Crystal  Space group  System  Method  Remark  Result
Na2ZrGe2O7  P-1  F atom occupying an O lattice site (site 4 of 7), on 1 of 14 sublattice sites  r²SCAN+rVV10  doubtful: it includes the strain energy of another functional's geometry  substitution energy 0.8 eV
BaInGaO4  Imma  -  DFT (r2SCAN)  -  arithmetic mean of the Voigt and Reuss shear moduli 25.63 GPa; E_Hill 72.10 GPa; polycrystalline Poisson's ratio ν (Hill average) 0.407; polycrystalline P-wave velocity 5.106 km s⁻¹; isotropic aggregate V_S 2.026 km s⁻¹; Debye temperature derived from elastic moduli 279.2 K
Ir3Si  I4/mcm  Rh atom occupying an Ir lattice site (13-fold site), on 1 of 24 sublattice sites  DFT (r2SCAN)  -  substitution energy -0.1 eV
Pt6Cu5  P1  Mn atom occupying a Cu lattice site (site 4 of 5), on 1 of 15 sublattice sites  MACE-MPA-0 (machine-learned potential)  -  substitution energy -0.6 eV
Sr5Bi2O2  P4/mmm  -  DFT (r2SCAN)  -  a 5.088 Å; lattice parameter c 10.07 Å
Sn3Bi12S19Cl2  P31m  long dopant–dopant distance  MS0  doubtful: it includes the strain energy of another functional's geometry  pair binding energy (negative = bound) 0.289 eV
Hf2Nb2Zn  I4/mmm  (110) surface plane, 9.4 Å slab  DFT (r2SCAN)  -  DOS near E_F (about ±0.2 eV) 0.963 states/eV per atom
ordered Ca4As2.5P0.5  I-4  -  hybrid DFT (HSE06)  -  DOS near E_F (about ±0.4 eV) 0.552 states/eV per atom
CdAt2  R-3m  neutral interstitial Cd, 24 atoms per supercell  r²SCAN+D3(BJ)  -  calculated largest spacing between adjacent energy levels near the Fermi level 0.899 eV; calculated gap between the highest occupied and lowest unoccupied levels 0.000 eV
TiSiC2  R3m  -  PET-MAD-S 1.6+D3(BJ) (machine-learned potential)  -  arithmetic mean of the Voigt and Reuss shear moduli 104.3 GPa; E_Hill 264.2 GPa; elastic tensor component C11 370.5 GPa; elastic tensor component C12 107.4 GPa; elastic tensor component C13 82.18 GPa; elastic tensor component C33 412.5 GPa
ordered Cs0.5K0.5CN5O2  P1  -  hybrid DFT (HSE06)  -  calculated E_g 4.4 eV
Pd3V2S8  P-3m1  2D form, 3-layer-thick film  HSE06+D3  -  average nearest-neighbor distance 2.160 Å; out-of-plane distance between the outermost atoms 21.67 Å; mean interlayer distance 6.848 Å
Ti5InBi2  I4/mcm  -  SevenNet-0 (machine-learned potential)  -  E_form -0.2 eV per atom
AgZnBi  C2/m  -  DFT-PBEsol  -  a 8.160 Å; unit-cell edge length b 4.579 Å; lattice parameter c 7.898 Å
ordered Al0.6In0.4P0.4Sb0.6  Imm2  -  DFT (r2SCAN)  -  Al–neighbour distance averaged over the 4 closest atoms 2.570 Å
Mg2PtAg3O6  -  film, in (010) orientation,, ~14 Å slab cut parallel to {11-20} of the hexagonal parent structure, with Ba occupying the outermost Mg sites  HISS  -  DOS near E_F (about ±0.2 eV) 0.351 states/eV per atom
Ba3Hf2ZrO9  P-3m1  Bi atom occupying a Hf lattice site, on 1 of 6 sublattice sites  hybrid DFT (HSE06)  -  substitution energy 9.3 eV
ordered PtSe0.25S0.75  Pm-3m  -  DFT-PBEsol  -  DOS near E_F (about ±0.4 eV) 0.479 states/eV per atom; arithmetic mean of the Voigt and Reuss shear moduli 34.87 GPa; E_Hill 97.95 GPa; maximum zone-centre phonon frequency ω_max of the modelled cell 251.1 cm⁻¹; polycrystalline Poisson's ratio ν (Hill average) 0.404; polycrystalline P-wave velocity 4.188 km s⁻¹
Nb3WMo6  P2_1/m  (010) surface plane, 6.7 Å slab  DFT-PBEsol  -  surface energy per unit area 3.1 J m-2
NaSr3Be3B3O9F4  R3m  neutral B vacancy, 46-atom cell  DD-r²SCANH  doubtful: the run may have ended in a false, metastable or unconverged electronic or spin state  calculated largest spacing between adjacent energy levels near the Fermi level 5.142 eV; calculated gap between the highest occupied and lowest unoccupied levels 5.142 eV; net μ_spin per cell 1 μ_B; maximum spin magnetic moment on a single atom 0.738 μ_B
PtB  P-3m1  (10-10) surface plane, 13.3 Å slab  SevenNet-0 (machine-learned potential)  -  surface energy per unit area 1.3 J m-2
ordered SnPtS2.5Se1.5  Pm  P atom occupying a S lattice site (site 2 of 5), on 1 of 10 sublattice sites  HSE06+D3(BJ)  doubtful: the cell isn't fully relaxed  calculated largest spacing between adjacent energy levels near the Fermi level 0.201 eV; calculated gap between the highest occupied and lowest unoccupied levels 0.201 eV; net μ_spin per cell 1 μ_B; maximum spin magnetic moment on a single atom 0.317 μ_B
ordered Rb0.5K0.5PbAs  P3m1  neutral vacancy on the As sublattice (site 1 of 2), 24-atom supercell, elemental reference states  hybrid DFT (HSE06)  doubtful: it includes the strain energy of another functional's geometry  formation energy 1.5 eV
Zr2GaC  R3m  (11-20) surface plane, 9.9 Å slab  DFT (r2SCAN)  -  work function Φ 2.7 eV